rhombohedral Cr3Hf2N7Ti2 in R3m, rhombohedral, As incorporated on the N sublattice (As_N) (site 6 of 7), As doping level: 14.3% by DFT-PBEsol => density of states within about 0.4 eV of the Fermi level 0.428 states/eV per atom, spin polarisation near the Fermi level -11.10 %, net spin moment of the cell 4.861 μB, largest spin moment on one atom 2.115 μB
tetragonal AuLa2P4Pd3 in P-4m2, tetragonal by vdW-DF2 => density of states within about 0.4 eV of the Fermi level 0.359 states/eV per atom
trigonal Al5InN3P3 in P3m1, trigonal, Si incorporated on the N sublattice (Si_N) (site 1 of 3), substitution level 1/12 by BLYP => density of states within about 0.4 eV of the Fermi level 0.055 states/eV per atom
trigonal Al5InP4Sb2 in P3m1, trigonal, Sn incorporated on the Al sublattice (Sn_Al) (site 1 of 5), substitution level 1/15 by DFT-PBEsol => density of states within about 0.4 eV of the Fermi level 0.136 states/eV per atom
TiV5Sn2 in P-4m2, Al substituting for Sn, 1 in 8 by SG4 => density of states within about 0.4 eV of the Fermi level 1.401 states/eV per atom
rock-salt ZrN in Fm-3m by MS2 => density of states within about 0.4 eV of the Fermi level 0.319 states/eV per atom
tetragonal Ge2W in I4/mmm, tetragonal, Ni incorporated on the Ge sublattice (Ni_Ge), Ni doping level: 10% by HISS => density of states within about 0.4 eV of the Fermi level 0.269 states/eV per atom
monoclinic Cu2Pd5Sb in C2/m, monoclinic by DFT-r2SCAN => density of states within about 0.4 eV of the Fermi level 0.392 states/eV per atom
trigonal CoFeNi4 in P3m1, trigonal by r2SCAN+rVV10 => density of states within about 0.4 eV of the Fermi level 1.023 states/eV per atom, spin polarisation near the Fermi level -72.73 %, largest spin moment on one atom 2.865 μB
CaIrGa3 in I4mm, neutral Ga vacancy (5-fold site), 25-atom cell by DFT-r2SCAN => density of states within about 0.4 eV of the Fermi level 0.445 states/eV per atom
GdH3 in P-3c1, neutral Li interstitial, 24-atom cell by DFT-r2SCAN => density of states within about 0.4 eV of the Fermi level 0.091 states/eV per atom, net spin moment of the cell 42.31 μB, largest spin moment on one atom 6.786 μB
trigonal Se6SnTaTi in P3m1, trigonal, Al incorporated on the Sn sublattice (Al_Sn), substitution level 1/4 by DFT (LDA) => density of states within about 0.4 eV of the Fermi level 0.412 states/eV per atom
rhombohedral Al4C6HfZr2 in R-3m, rhombohedral by r2SCAN+SOC (remark: doubtful) => density of states within about 0.4 eV of the Fermi level 0.123 states/eV per atom
hexagonal Co3Pd2 in P-6m2, hexagonal, Ir incorporated on the Co sublattice (Ir_Co) (site 2 of 4), Ir doping level: 16.7% by DFT-r2SCAN => density of states within about 0.4 eV of the Fermi level 0.999 states/eV per atom, spin polarisation near the Fermi level -42.67 %, net spin moment of the cell 11.23 μB, largest spin moment on one atom 2.092 μB
rhombohedral LaNiO3 by optPBE-vdW => density of states within about 0.4 eV of the Fermi level 0.351 states/eV per atom
monoclinic S4VZr in Pc, monoclinic, P incorporated on the S sublattice (P_S) (site 3 of 4), substitution level 1/16 by DFT-r2SCAN => density of states within about 0.4 eV of the Fermi level 0.255 states/eV per atom, spin polarisation near the Fermi level 68.54 %, net spin moment of the cell 3.061 μB, largest spin moment on one atom 1.333 μB